crystal & space group & theory & result \\
\hline
tetragonal NaInTe$_{2}$ & I4/mcm, tetragonal & r²SCAN and r²SCAN+rVV10 & highest infrared-active longitudinal optical mode frequency 183 1/cm \\
BaCuSi2P3 & P21/m & DFT-r2SCAN & hole polaron binding energy (Fröhlich model) 19 meV; large-polaron binding energy for electrons 17 meV \\